Computed values

In5Sn (R32), neutral Sn-on-In antisite (next to 10 In and 2 Sn), under +2% of biaxial strain in the (0001) plane, 24-atom cell, Sn-rich by r²SCAN (remark: doubtful: it includes the strain energy of another functional's geometry) → formation energy 0.3 eV
Pb₃ZrTi₂O₉ (Cmm2), neutral oxygen vacancy (next to 2 Ti), 30-atom cell, from the pure elements by GGA-PBE → formation energy 4.7 eV
In₄GaAlN₆ (P3m1), neutral gallium interstitial, 36-atom cell, from the pure elements by r²SCAN (remark: doubtful: it includes the strain energy of another functional's geometry) → formation energy 3.8 eV
Heusler LuAu₂In, neutral indium vacancy, 32-atom cell, from the pure elements by WC (remark: doubtful: it includes the strain energy of another functional's geometry) → formation energy 2.1 eV
SnGe₂SiO₈ (C2/m), neutral oxygen vacancy (next to 2 Ge and 1 Si), 36-atom cell, from the pure elements by DFT-LDA (remark: doubtful) → formation energy 5.0 eV
TiTaCN (R3m), neutral nitrogen vacancy, 28-atom cell, from the pure elements by PET-OMAD-S (machine-learned potential) → formation energy 2.3 eV
MgV₂O₆ (C2/m), neutral oxygen vacancy (2-fold site), 27-atom cell, from the pure elements by DFT-LDA (remark: doubtful: it includes the strain energy of another functional's geometry) → formation energy 4.9 eV
rock-salt ZrN (Fm-3m), neutral zirconium vacancy, 32-atom cell, Zr-rich by SevenNet-l3i5 (machine-learned potential) → formation energy 3.1 eV
ordered PtSe₁.₅Te₀.₅, neutral tellurium on the platinum site (next to 6 Se) in a sheet, 24-atom cell, from the pure elements by GGA-PBEsol → formation energy 1.5 eV
Zr3PtS4Te4 (Pm), neutral S vacancy (site 3 of 4), 24-atom cell, from the pure elements by rVV10 → formation energy 3.9 eV
Al4Sb3As (P-43m), neutral Sb-on-Al antisite, 32-atom cell, from the pure elements by PET-OMat-S+D3(BJ) (machine-learned potential) → formation energy 1.6 eV
MgCd₂ZnO₄ (Pm), neutral magnesium on the zinc site, 32-atom cell, from the pure elements by r²SCAN (remark: doubtful: it includes the strain energy of another functional's geometry) → formation energy -2.6 eV